{"formula": "AuIn2AgSn", "sg": "Amm2, no. 38", "xc": "DFT-PBEsol", "average distance from Ag to its 12 nearest neighbors [angstrom]": 3.108}
{"formula": "Ni2Cu3Ag", "sg": "Amm2, no. 38", "xc": "DFT-PBEsol", "average distance from Ag to its 12 nearest neighbors [angstrom]": 2.598}